Calculated properties

- K3Ce3US8 (R-3m): DFT-HSE06 theoretical Eg (direct) 2.61 eV
- ludwigite-type Ni2CrO2(BO3): DFT-HSE06 theoretical Eg (direct) 4.62 eV
- barium diselenide (BaSe2) (I41/amd): DFT-HSE06 theoretical Eg (direct) 2.10 eV, bandgap calculated with spin–orbit coupling (SOC) 1.53 eV
- SrGeO4H2 (I-42d): DFT-HSE06 theoretical Eg (direct) 6.25 eV, bandgap calculated with spin–orbit coupling (SOC) 6.17 eV
- C2H7O8PSr (P21/c): DFT-HSE06 theoretical Eg (direct) 6.98 eV, bandgap calculated with spin–orbit coupling (SOC) 6.88 eV
- NaPbNpBr6 (P-31c): DFT-HSE06 theoretical Eg (direct) 3.60 eV
- RaAtF (P4/nmm): DFT-HSE06 theoretical Eg (direct) 4.15 eV, bandgap calculated with spin–orbit coupling (SOC) 3.16 eV, theoretical Eg^dir (with SOC) 3.16 eV
- Sr3CaBr6Cl2 (C2/m): DFT-HSE06 theoretical Eg (direct) 5.79 eV, bandgap calculated with spin–orbit coupling (SOC) 5.71 eV
- SrZnPF (P4/nmm): DFT-HSE06 theoretical Eg (direct) 1.71 eV, bandgap calculated with spin–orbit coupling (SOC) 1.70 eV
- Sr6SnO8 (Fm-3m): DFT-r2SCAN theoretical Eg (direct) 3.02 eV, bandgap calculated with spin–orbit coupling (SOC) 2.90 eV
- Li7B18Cl (Amm2): DFT-HSE06 theoretical Eg (direct) 1.91 eV, bandgap calculated with spin–orbit coupling (SOC) 1.91 eV
- Cs2Ni3PdF12 (R-3m): DFT-HSE06 theoretical Eg (direct) 1.83 eV